{"compound": "A15 Mo₃Pt", "method": "PBEsol", "E_form [eV atom⁻¹]": -0.13}
{"compound": "NiAg₂Cu₄", "space_group": "R3m", "method": "r2SCAN", "remark": "doubtful: it includes the strain energy of another functional's geometry", "E_form [eV atom⁻¹]": 0.14}
{"compound": "Ti₂Fe₂RhPdAl₂", "space_group": "P-4m2", "method": "HSE06", "remark": "doubtful: it includes the strain energy of another functional's geometry", "E_form [eV atom⁻¹]": -0.61}
{"compound": "Sn₂HfCl₈", "space_group": "C2/m", "method": "r2SCAN+rVV10", "remark": "doubtful: it includes the strain energy of another functional's geometry", "E_form [eV atom⁻¹]": -1.62}
{"compound": "Ru9Al", "space_group": "P-6m2", "method": "SevenNet-0 (machine-learned potential)", "E_form [eV atom⁻¹]": -0.01}
{"compound": "Ga3Al3P4N2", "space_group": "P3m1", "method": "PET-OMat-S+D3(BJ) (machine-learned potential)", "E_form [eV atom⁻¹]": -0.46}
{"compound": "BaTi₂ZrO₆", "space_group": "P4/mmm", "method": "r2SCAN", "E_form [eV atom⁻¹]": -3.09}
{"compound": "NdPd2Sn2", "space_group": "I4/mmm", "method": "PBEsol", "E_form [eV atom⁻¹]": -0.71}